{"formula": "zero-bias MIM junction of FE Hf0.5Zr0.5O2(001) (Pca2_1) with Mo(110) on both sides", "case": "8 cation planes thick, ordered alloy, bcc Mo strained to fit the film, abrupt single-domain model, polarization counted from cubic fluorite, with Ta in place of all the outermost cations and 1/2 O added for each outermost cation at its top interface, at the top electrode", "xc": "RPBE on r2SCAN+rVV10 geometries", "remark": "the same calculation in r2SCAN+rVV10 missed its lab check; includes any change in the interface's bonding", "n-type SBH difference between polarization states (away from minus toward the electrode) [eV]": 0.73}
{"formula": "wurtzite-phase Al0.67Sc0.33N(0001) layer between two platinum (111) contacts held at the same potential", "case": "8 cation planes thick, ordered alloy with zigzag chains of the rarer cation, fcc Pt strained to fit the film, abrupt single-domain model, with 1/3 H added for each outermost cation at its top interface, at the bottom electrode", "xc": "LDA on r2SCAN+rVV10 geometries", "remark": "the same calculation in r2SCAN+rVV10 missed its lab check; includes any change in the interface's bonding", "n-type SBH difference between polarization states (away from minus toward the electrode) [eV]": -0.27}
{"formula": "zero-bias MIM junction of FE Hf0.5Zr0.5O2(001) (Pca2_1) with W(110) on both sides", "case": "8 cation planes thick, ordered alloy, bcc W strained to fit the film, abrupt single-domain model, polarization counted from cubic fluorite, with 1/2 O removed and 1/2 F added for each outermost cation at its top interface, at the top electrode", "xc": "TASK on r2SCAN+rVV10 geometries", "remark": "the same calculation in r2SCAN+rVV10 missed its lab check; includes any change in the interface's bonding", "n-type SBH difference between polarization states (away from minus toward the electrode) [eV]": -0.44}
{"formula": "short-circuited SrMoO3/BaTiO3/SrMoO3 (001) capacitor with a tetragonal P4mm film and MoO2-terminated electrodes", "case": "monodomain ferroelectric of 17 cation planes with BaO terminations, cubic-perovskite-type SrMoO3 epitaxially strained to it, atomically sharp interfaces", "xc": "PBEsol on r2SCAN+rVV10 geometries", "remark": "the same calculation in r2SCAN+rVV10 missed its lab check; carriers spilled into the film in r2SCAN+rVV10, so barriers and fields reflect a pinned band edge, not the interface; includes any change in the interface's bonding", "n-type SBH difference between polarization states (away from minus toward the electrode) [eV]": 0.50}